{"compound": "ordered In0.5Ga0.5As", "space_group": "R-3m", "method": "DFT (LDA)", "DOS within ~0.2 eV of EF [states/eV per atom]": 0.552, "mean Fermi velocity ⟨vF⟩ [10⁵ m/s]": 7.849}